Simulation summary

Q: What does B3LYP-D4/C-PCM with no outer waters give for the [Mg(H₂O)₆]2+ cation in aqueous media (singlet with an octahedral ligand arrangement)?
A: The Mg–O(H2O) bond length is 2.086 Å.